Computed values

crystal & symmetry & case & functional & result \\
\hline
SnGe5Pb2 & R3m & - & MS-PBEl & DOS near E_F (about ±0.2 eV) 0.275 states/eV per atom \\
Sr2NbO4 & No. 139 & - & DFT (LDA) & DOS near E_F (about ±0.2 eV) 0.410 states/eV per atom \\
TiV2N & No. 129 & - & DFT (r2SCAN) & DOS near E_F (about ±0.2 eV) 0.741 states/eV per atom \\
Zr3HfN4 & No. 25 & - & LDA (VWN) & DOS near E_F (about ±0.2 eV) 0.269 states/eV per atom \\
TiPtSi & No. 186 & - & HSEsol & DOS near E_F (about ±0.2 eV) 0.245 states/eV per atom \\
W2MoAl & No. 40 & - & DFT (PBEsol) & DOS near E_F (about ±0.2 eV) 0.432 states/eV per atom; VRH shear modulus G 143.1 GPa; VRH Young's modulus 362.2 GPa; Poisson's ratio ν_H in the Hill approximation 0.266; aggregate compressional wave velocity V_P 5.765 km s⁻¹; transverse elastic wave velocity in the polycrystal 3.257 km s⁻¹ \\
Sr2Zn2In2Al3Ga & No. 5 & on the lattice of Sr2Zn2In2Cd3Ga & rev-vdW-DF2 & DOS near E_F (about ±0.2 eV) 0.353 states/eV per atom \\
PtPd2 & No. 63 & - & hybrid DFT (HSE06) & DOS near E_F (about ±0.2 eV) 1.294 states/eV per atom \\